Simulation summary

formula	case	functional	remark	standard deviation across samples of the minimum formation energy plus long-range diffusion barrier, charge +1 [eV]
H interstitial in 1:3:2 (In:Ga:Zn) amorphous In-Ga-Zn oxide	EF − E_CBM = 0, Δμ = 0 with respect to ½H₂	HSE06	a learned potential made the glass; the activation energy is too high, to judge by measurements	0.08
interstitial H in amorphous In-Zn oxide (In:Zn = 1:1)	Fermi level at the conduction band minimum, against ½H2	HSE06 (relaxed in HSE06)	a learned potential made the glass; the activation energy is too high, to judge by measurements	0.09
interstitial H in amorphous In-Ga-Zn oxide (In:Ga:Zn = 5:1:3)	Fermi level at the conduction band minimum, against ½H2	DD-PBE0	a learned potential made the glass; the activation energy is too high, to judge by measurements	0.04
H interstitial in 2:3:1 (In:Ga:Zn) amorphous In-Ga-Zn oxide	EF − E_CBM = 0, Δμ = 0 with respect to ½H₂	DD-PBE0	a learned potential made the glass; the activation energy is too high, to judge by measurements	0.14
interstitial H in amorphous Ga-Zn oxide (Ga:Zn = 1:2)	Fermi level at the conduction band minimum, against ½H2	HISS	a learned potential made the glass; the activation energy is too high, to judge by measurements	0.13